DFT results

We ran HSE06 on r2SCAN+rVV10 geometries on ZrO₂, orthorhombic Pbca, antipolar, V_O site fraction 3.12%, uncompensated (Zr₃₂O₆₂ supercell in its lowest-energy orientation, clamped to the 0% biaxially strained (001) plane of the polar phase) (remark: not checked against measurements) and found that its energy referenced to the polar Pca21 film is -9.8 meV per formula unit.
We ran PBEsol on P42/nmc tetragonal ZrO₂, Be on 3.12% of cation sites, compensating O vacancies on 1.56% of O sites (film constrained in plane to the (111) net of the polar phase, biaxially strained by +2%, own lowest-energy orientation, alloy modeled by one Zr₃₁BeO₆₃ SQS) (remark: the same calculation in r2SCAN+rVV10 missed its lab check; the tetragonal cell is distorted, and is tetragonal only on average) and found that its energy referenced to the polar Pca21 film is -16.7 meV per formula unit.